Calculated properties

zinc(II) oxide, Pd_Zn center, charge +2, spin 1, about C3v symmetry, nucleus: Zn with 4 O at 1.94 to 2.01 Å, 3.37 Å from the atom with the most spin, mean of 6 alike
functional: r2SCAN on HSE06 geometries
remark: the isotropic part lacks core polarization
⁶⁷Zn isotropic hyperfine interaction A_iso: -3.77 MHz
⁶⁷Zn anisotropic hyperfine constant b (A∥ = a + 2b): 0.93 MHz

gaseous TiCpH, name: (cyclopentadienyl)hydridotitanium
functional: binary-encounter-Bethe (BEB) theory on G0W0 levels//ωB97X-D3(BJ)
remark: not checked against measurements
σ_max (total electron-impact ionization): 16.6 Å²
electron energy at the peak of the ionisation cross section: 71 eV

an intermediate of the gas-phase ligand exchange Rh(CH3)3F3 + Al(CH3)3 → Rh(CH3)4F2 + Al(CH3)2F, doublet, whose only reacting bonds are the old Rh-F and the new Al-F
functional: ωB97M-V//ωB97X-D3(BJ)
remark: not checked against measurements; a species has a lower, rearranged form
relative enthalpy at 298 K (vs. separated reactants): -338.5 kJ mol⁻¹

gallium(III) arsenide, (As_Ga–Si_Ga) defect complex, q = +1
functional: r2SCAN
remark: such values missed their lab check; one k-point can split like atoms by about 0.3 eV
defect-induced change in the 3d binding energy of one arsenic atom 1.4 Å from the center of the defect (initial-state model, relative to the perfect crystal): 0.23 eV
defect-induced change in the 3d binding energy of one arsenic atom 2.1 Å from the center of the defect (initial-state model, relative to the perfect crystal): 1.16 eV
average change in arsenic 3d binding energy from its perfect-crystal value for 2 atoms 3.1 Å from the defect center (initial-state approximation): 0.57 eV
initial-state As 3d core-level binding-energy shift relative to the perfect crystal (single atom 3.3 Å from the defect center, lower value of the 2 inequivalent sites at that distance): 0.49 eV
As 3d BE(defective) − BE(pristine), initial state only, single atom, higher-valued of 2 kinds of site at 3.3 Å from the defect centre: 0.56 eV
defect-induced change in the 3d binding energy of one arsenic atom 4.3 Å from the center of the defect (initial-state model, relative to the perfect crystal): 0.47 eV

Ir interstitial in a-AlN, charge state 0, averaged over the lowest-energy site in each cell
functional: r2SCAN+rVV10 on r2SCAN geometries
remark: not checked against measurements; a learned potential made the glass
heat of solution relative to bulk Ir: 2.30 eV
E_sol vs. isolated Ir atom: -5.28 eV

aluminium nitride, Na_Al center, N↑ − N↓ equivalent to 1 μB at q = -1 and 0 μB at q = -2
functional: HISS
remark: such barriers missed their lab check, and real ones can be far lower
Marcus barrier for hole capture in charge state -2: 0.56 eV

bond scission in CH3NH* yielding CH2NH* + H* on Si-terminated HfSi(210) (axes chosen so that b < c < a)
functional: rev-vdW-DF2
remark: not checked against measurements
ΔE_rxn (species adsorbed separately): 0.14 eV

the reaction Ni(dmap)2* → Ni(CH3N(CH3)CHCH(CH3)O)(dmap)* + H* on Ni/Si-terminated NiSi(111) precovered with 2.6 N(CH3)2 per nm², 1.54 nm² cell, dmap: 1-dimethylamino-2-propoxide
functional: r2SCAN+rVV10//rev-vdW-DF2
remark: the same calculation in rev-vdW-DF2 missed its lab check on clean surfaces' barriers; the layer rearranges into a higher form than its reference, and a lower one may exist; the clean surface was searched harder than the layer
transition-state destabilisation relative to the clean surface, both energies referenced to the gas (positive = less stable): 2.17 eV

a-InGaZnO (In:Ga:Zn = 1:2:1), O atom (bonded to 1 In, 1 Ga and 1 Zn at 1.83 to 2.14 Å), quenched sample no. 5, free of defects
functional: r2SCAN
remark: such values missed their lab check; a learned potential made the glass
¹⁷O quadrupolar coupling constant C_Q: 2.82 MHz
EFG asymmetry parameter η: 0.27

amorphous oxide of In and Ga in the atomic ratio 2:1, Ga atom (bonded to 4 O; 3.09 Å from the defect) at interstitial H (charge +1; as a hydroxyl; nearest metals In at 2.5 Å, In at 2.7 Å, In at 2.7 Å, In at 2.8 Å and In at 2.9 Å)
functional: LAK on r2SCAN geometries
remark: such values missed their lab check; a learned potential made the glass
⁷¹Ga QCC (C_Q): 15.7 MHz

bare TiC(100), ordered monolayer of the thiol C8H18S (R-SH → RS* + ½ H2, R = octyl), 5.36 molecules per nm², 1 per cell
functional: rev-vdW-DF2
remark: this kind of calculation missed its lab check; such changes were mostly too negative
WF shift vs. uncoated substrate: -2.12 eV

the aqueous cleavage of the Ge-Ge bond of GeH2(GeH3)-GeH3 (a cluster model of germanium) by water, no further explicit waters, etchant at 1 mol/L, direct path with no adduct
functional: ωB97M-V/SMD//B3LYP-D4
remark: this method missed its lab check
electronic energy of the pre-reaction complex with respect to the separated reactants: -11.4 kJ mol⁻¹
electronic energy of the transition state relative to the separated reactants (Ge-O forms, Ge-Ge breaks and H transfer): 171.0 kJ/mol
electronic energy of the post-reaction complex with respect to the separated reactants: 14.6 kJ mol⁻¹

monoclinic zirconium oxide, S_O center, charge +1, spin 1/2, on the O site with 3 Zr at a mean 2.09 Å, about C1 symmetry, nucleus: S with 2 O at 2.34 to 2.60 Å and 4 Zr at 2.45 to 2.94 Å, part of the defect and with the most spin
functional: r2SCAN on HSE06 geometries
remark: this charge is never the stable one; the isotropic part lacks core polarization
³³S Fermi contact hyperfine coupling: 50.1 MHz
dipolar part T of the ³³S hyperfine tensor (A∥ = A_iso + 2T): 56.2 MHz

Al3Ir (P6_3/mmc), freestanding (10-10) thin film (t = 1.2 nm), thickness 10 atomic layers, two Al-terminated surfaces, T = 300 K, I ∥ [0001]
functional: RPBE on rescaled r2SCAN geometries
remark: not checked against measurements; partly reconstructed from the ideal cut
ballistic conductance divided by width (Gb/W): 2.68 G₀/nm
conductance per unit cross-section in the ballistic limit: 0.171 ×10¹⁵ S/m²
(G_bal/A)/(G_bal/A)_bulk: 0.454
conductivity normalised by its bulk value at the same constant τ: 0.230

a-InGaZnO (In:Ga:Zn = 2:3:1), O atom (neighbours Ga at 1.84 Å (which has 4 O), In at 2.10 Å (5 O), In at 2.18 Å (6 O)), quenched sample no. 8, free of defects
functional: LAK ΔSCF on r2SCAN geometries
remark: not checked against measurements; a learned potential made the glass
O 1s BE shift vs. mean O BE of the defect-free film: -0.49 eV

amorphous oxide of Ga and Zn in the atomic ratio 5:1, Ga atom (bonded to 4 O; 3.80 Å from the defect) at an O vacancy holding one H (charge +1; as H on metal; the missing O was bonded to 3 Ga; nearest metals Ga at 1.6 Å, Ga at 1.9 Å, Ga at 3.0 Å, Ga at 3.2 Å and Ga at 3.6 Å)
functional: HSE06 on r2SCAN geometries
remark: such values missed their lab check; a learned potential made the glass; includes a lasting rearrangement of the glass
⁷¹Ga QCC (C_Q): -18.6 MHz

ZrSiO4 (I41/amd), Na on Si's site, in the growth that favours it most, with chemical potentials relative to the elements of -2.56 eV for Na and -7.11 eV for Si
functional: r2SCAN with HSE06 band edges
remark: not converged with the cell's size; not checked against measurements
formation energy (charge +3, Fermi level at VBM): 2.77 eV
formation energy (charge +2, Fermi level at VBM): 3.66 eV
formation energy (charge +1, Fermi level at VBM): 4.82 eV
formation energy (charge 0, Fermi level at VBM): 6.48 eV

the reaction Mo(C6H6)2* → Mo(cyclo[CCHCHCHCHCH])(C6H6)* + H* on Si-terminated tetragonal MoSi2(112) precovered with 4.8 CH3 per nm², 1.65 nm² cell
functional: rev-vdW-DF2
remark: this method missed its lab check on clean surfaces' barriers; the barrier may be too high, as the path starts above the reactants' lowest state; the barrier may be too low, as DFT didn't follow the whole path; DFT didn't follow the whole path
Ea from the adsorbed reactant: 1.45 eV
transition-state energy referenced to the vapour-phase reactant: 0.88 eV

β-Si3N4(0001) with surface densities of 6.0 nm⁻² for NH2 and 6.0 nm⁻² for NH, band of the antisymmetric N-H stretch of weakly hydrogen-bonded NH2 bonded to Hf and Si (the lower in wavenumber of 2 such; one mode per cell) at the reacting site after the step N-H* + N-HfCl3* → (N)2HfCl2* + HCl (earlier: HfCl4 binds at N-H and loses Cl as HCl), in-plane cell area of 1.5 nm²
functional: r2SCAN+rVV10
remark: such values missed their lab check in r2SCAN+rVV10; the product may have lower forms; rough for a hydrogen-bonded group
fundamental frequency in the Morse oscillator model: 3332 cm^-1

GeCl4 adsorbed on bare monoclinic HfO2(-111), coverage 0.76 per nm², intact
functional: r2SCAN+rVV10
remark: at best metastable, as a reacted form is lower in r2SCAN+rVV10
length of the shortest adsorbate-to-surface Cl-Hf bond: 2.59 angstrom
length of the shortest adsorbate-to-surface Ge-O bond: 1.74 angstrom
maximum change in Ge–Cl bond length upon adsorption: 0.376 angstrom

Cl-passivated Ge(110), reaction SiH4(g) + Cl* → SiH3* + HCl(g) (exchange with a surface group; the two bonds swap partners) at a surface Ge atom, A = 1.36 nm² per surface cell
functional: r2SCAN+rVV10
remark: includes the strain of a crowded layer
d(Si–Ge) at the TS (bond formed): 2.76 angstrom
d(H–Cl) at the TS (bond formed): 1.65 angstrom
d(Si–H) at the TS (bond cleaved): 1.79 angstrom
d(Ge–Cl) at the TS (bond cleaved): 3.17 angstrom
lower bound on ν_imag at the transition state: 604 cm^-1

initially bare Mo(110), then modified (added F: 4.8 per nm²), recoil ejection of Mo from the surface, kick along the outward normal to the Mo atom, which has 10 Mo-Mo and 2 Mo-F bonds to the surface and lies 1.37 Å below the highest atom, 0.84 nm² cell at 0 K
functional: r2SCAN
remark: this method missed its lab check on differences between elements' cohesive energies
single-point removal energy of neutral Mo with no geometry optimization: 7.05 eV

cubic boron monophosphide, Mo_B center, charge state +1, 2 unpaired electrons
functional: r2SCAN + T-matrix
remark: not checked against measurements; leaves out scattering by the defect's spin or reorientation
minimum resonant phonon-scattering frequency, sharp or broad, from the phase shifts δ(ω): 3.3 THz

an antiparallel bilayer of MgCl2 on PtSe2 in AbC AcB stacking, sites lettered from the bottom, anions in capitals, strained to a common lattice
functional: rev-vdW-DF2 with spin-orbit coupling
remark: not checked against measurements
VBM at Γ relative to the vacuum level above: -5.403 eV
contribution of layer 1 from the bottom to the valence band maximum: 100 %
contribution of layer 2 from the bottom to the valence band maximum: 0.00 %
lowest conduction-band energy referred to the vacuum above (at 0.44 of the way from the zone centre to M): -4.307 eV
wavefunction weight on layer 1 from the bottom at the conduction band edge Ec: 98 %
wavefunction weight on layer 2 from the bottom at the conduction band edge Ec: 2 %

amorphous oxide of In and Zn in the atomic ratio 1:3, Zn atom (bonded to 4 O at 1.87 to 2.07 Å), quenched sample no. 7, free of defects
functional: HSE06 on r2SCAN geometries
remark: such values missed their lab check; a learned potential made the glass
electric quadrupole interaction constant C_Q(⁶⁷Zn): -23.0 MHz

gaseous MoCl4(NMe2), name: tetrachloro(dimethylamido)molybdenum
functional: binary-encounter-Bethe (BEB) theory on G0W0 levels//ωB97X-D3(BJ)
remark: not checked against measurements
electron-impact total ionization cross section (TICS) at 10 eV: 0.0755 Å²
electron-impact total ionization cross section (TICS) at 12 eV: 1.01 Å²
electron-impact total ionization cross section (TICS) at 15 eV: 4.54 Å²
electron-impact total ionization cross section (TICS) at 20 eV: 11.0 Å²
electron-impact total ionization cross section (TICS) at 30 eV: 19.7 Å²
electron-impact total ionization cross section (TICS) at 50 eV: 26.4 Å²

quartz (silicon dioxide) (P3_221), (C_Si–S_O) defect complex, charge +1, spin 1/2, about C1 symmetry, nucleus: O with 2 Si at 1.61 to 1.62 Å, 2.96 Å from the atom with the most spin
functional: DD-PBE0 on HSE06 geometries
¹⁷O hyperfine coupling (Axx + Ayy + Azz)/3: -2.32 MHz
¹⁷O dipolar hyperfine coupling T (A∥ = a_iso + 2T): -3.32 MHz
quadrupolar coupling constant χ of oxygen-17: -5.22 MHz
spin density integrated over the atom's Voronoi cell: 0.018 electrons

vapor-phase conversion of RuF5 and Al(CH3)2Cl into RuClF4 and Al(CH3)2F by exchange of ligands
functional: PW6B95-D3(BJ)//ωB97X-D3(BJ)
remark: not checked against measurements
enthalpy change of the reaction at 298 K: -90.1 kJ mol⁻¹

the gas-phase oxidative addition Rh(C2H4)2(acac) + PH3 → RhH(C2H4)2(acac)(PH2), acac: acetylacetonate
functional: ωB97X-D3(BJ)
molar reaction entropy ΔrS at T = 298 K and p = 1 bar: -137.3 J/(mol K)
ZPE correction to ΔH_rxn: 5.5 kJ mol⁻¹

short-circuited CoSi2(001)/Hf0.5Zr0.5O2(001)/CoSi2(001) capacitor with a ferroelectric Pca2_1 film and Si-terminated electrodes, 8 cation planes thick, ordered alloy, fluorite-type CoSi2 strained to fit the film, abrupt single-domain model, polarization counted from cubic fluorite, with 1/2 O added and 1/2 H added for each outermost cation at its top interface, polarized toward the top interface
functional: PBEsol with a finer k-mesh on r2SCAN+rVV10 geometries
remark: the same calculation in HSE06 missed its lab check; the electrode is strained by up to 5.1%; an electrode reconstructed; electrons in the film probably pin an interface's barrier
Φn (P pointing away from the interface): 1.13 eV
electron SBH at the interface on the head side of the polarization vector: 0.35 eV
hole Schottky barrier height with polarization pointing away from the interface: 2.88 eV
p-type Schottky barrier with polarisation pointing towards the interface: 3.66 eV

α-calcium difluoride, Rh_Ca center
functional: HSE06
luminescence band width at 300 K for capture of a hole by the defect with charge -1: 0.81 eV

Ir(C2H4)2(acac) adsorbed on Ir(211) precovered with 1.6 acac per nm², 1.82 nm² cell, acac: acetylacetonate
functional: optB88-vdW//rev-vdW-DF2
remark: the same calculation in rev-vdW-DF2 missed its lab check on clean surfaces; it may split as it lands; the layer has a lower arrangement that the search missed; the search may have missed a lower arrangement of the layer
change in adsorption energy relative to the clean surface (positive = weaker binding): 0.50 eV